Calculated properties

DFT-PBEsol gives CrHfCN (space group Cm, #8) a maximum spin magnetic moment on a single atom of 1.852 μB. DFT-r2SCAN gives a neutral Ga vacancy defect (site 1 of 3) in Co₆Ga₅Ge (space group Cmmm, #65) (vs. pure elements, 36 atoms/cell) (remark: doubtful) an E_f of 1.79 eV.